First-principles data

When GdNi$_4$As$_2$ (space group P4$_2$/mnm) is calculated with DFT-PBEsol, the lattice constant a is 7.178 Å, the lattice constant c is 3.727 Å, the density is 9.372 g/cm³, the mean distance to the nearest neighbour is 2.441 Å and the shortest distance between two atoms is 2.370 Å.
We ran GAM on neutral Sr on the Pd site (7-fold site) in Sr$_3$Pd$_8$Au (space group C2/m) (supercell size: 36 atoms) and found that its density of states within about 0.4 eV of the Fermi level is 0.464 states/eV per atom.
We ran HSEsol on the (010) surface of In3GaPAs3 (space group Cm) (4.2 Å film) and found that its ionization energy is 5.7 eV.
We ran DFT (LDA) on a neutral In self-interstitial in CaIn$_2$PbCl$_6$ (space group R3) (supercell size: 30 atoms) (remark: doubtful) and found that its net spin moment of the cell is 0.334 μB and its largest spin moment on one atom is 0.116 μB.
When Cd$_5$S$_2$Se$_3$(100) (space group Imm2) (6.3 Å thin film) is calculated with DFT-r2SCAN, the electron affinity is 4.0 eV.
We ran r2SCAN+D3(BJ)-ATM on a freestanding sheet of Cu$_2$HfSe$_3$ (space group P2$_1$/m) (2-layer stack) and found that its calculated smallest direct gap is 0.609 eV.
When SnGe$_6$Si (space group I-4) is calculated with MS0, the calculated widest gap near the Fermi level is 0.503 eV and the calculated gap between filled and empty levels is 0.503 eV.
We ran HSEsol on W$_8$Mo (space group I4/mmm) and found that its density of states within about 0.4 eV of the Fermi level is 0.381 states/eV per atom.